formula & case & functional & remark & axial ⁹³Nb hyperfine coupling b (A∥ = a + 2b) [MHz] \\
\hline
m-HfO$_2$ & In atom occupying a Hf lattice site paired with a Nb atom occupying a Hf lattice site, charge -1, spin 1/2, about C1 symmetry, nucleus: Nb with 7 O at 1.94 to 2.27 Å, part of the defect and with the most spin & r²SCAN on HSE06 geometries & transition-metal guests' couplings missed their lab check; the orbital term is left out, and may be large; in a test radical the isotropic part was over 25% off the all-electron value & 102 \\